Computed values

Q: What does PET-MAD-S 1.6 (machine-learned potential) give for LuYO3 in No. 156 (-1% biaxial strain in the (11-20) plane)?
A: The volume is 13.0 Å³ per atom.

Q: What does DFT-LDA give for SiO2 in P6422?
A: The electron effective mass is 0.53 electron masses.
Experiment gives SiO2 (amorphous) an electron mass of 0.5 m_e (film, tunnelling effective mass, thermally grown thin oxide, Fowler-Nordheim tunnelling).